Co3V [#221], (111) surface, 10.0 Å slab by r2SCAN (remark: doubtful) => magnetic moment 0.54 μ_B/atom
BiCl6CoRb [#149] by LDA => magnetic moment 0.33 μ_B/atom
AgGdSi [#189], (10-10) surface, 18.1 Å slab by PBEsol => magnetic moment 2.34 μ_B/atom
CuF6LiNa [#149] by PBEsol => magnetic moment 0.11 μ_B/atom
M'-gadolinium tantalate, (010) surface, 16.4 Å slab by PBEsol => magnetic moment 1.17 μ_B/atom
Al3CoNi2Ru2 [#160], (11-20) surface, 10.2 Å slab by BLYP => magnetic moment 0.31 μ_B/atom
As2GdNi4 [#136], (100) surface, 14.4 Å slab by PBEsol => magnetic moment 1.03 μ_B/atom
potassium hexabromoosmate [#12] by TM => magnetic moment 0.22 μ_B/atom
Fe3Pd2Rh [#65], (100) surface, 3.8 Å slab by PBEsol => magnetic moment 1.86 μ_B/atom
Ni7Pt3 [#12], (100) surface, 12.8 Å slab by PBEsol => magnetic moment 0.62 μ_B/atom
Ti2FePtN [Cmmm] by HSE06 => magnetic moment 0.47 μ_B/atom
AlCo2NiPt2 [#12], (010) surface, 7.4 Å slab by PBEsol => magnetic moment 0.67 μ_B/atom
Co2V2Zn [#127], (100) surface, 10.1 Å slab by r2SCAN (remark: doubtful) => magnetic moment 0.33 μ_B/atom
CoNi5 [#123], (101) surface, 4.8 Å slab by PBEsol => magnetic moment 0.92 μ_B/atom
MnRhZr2 [#123], (110) surface, 11.3 Å slab by HSE06 (remark: doubtful: the run may have ended in a false, metastable or unconverged electronic or spin state) => magnetic moment 0.28 μ_B/atom
FeHf3Rh2 [#123], (110) surface, 8.8 Å slab by HSE06 => magnetic moment 0.21 μ_B/atom
MnN3SrZr [#11], (001) surface, 14.6 Å slab by vdW-DF2 => magnetic moment 0.24 μ_B/atom
Al3CuNi3 [#160], (11-20) surface, 5.3 Å slab by LDA => magnetic moment 0.12 μ_B/atom
Cr2F8MnZn [#12], (100) surface, 10.2 Å slab by r2SCAN+rVV10 (remark: not the ground state) => magnetic moment 1.08 μ_B/atom
Co2Fe2Ge, (0001) thin film, thickness: approx. 12 Å, indexing: ordered cell, substitution: Ru for outermost Fe by LDA => magnetic moment 1.30 μ_B/atom
copper niobate [#2], (100) surface, 10.9 Å slab by HSE06 (remark: not the ground state) => magnetic moment 0.11 μ_B/atom
Cr2O3 [Immm] by r2SCAN (remark: not the ground state) => magnetic moment 1.20 μ_B/atom
CuDySb2 [#129], (100) surface, 4.3 Å slab by PBEsol => magnetic moment 1.12 μ_B/atom
ilmenite cobalt(II) titanate by revTPSS => magnetic moment 0.60 μ_B/atom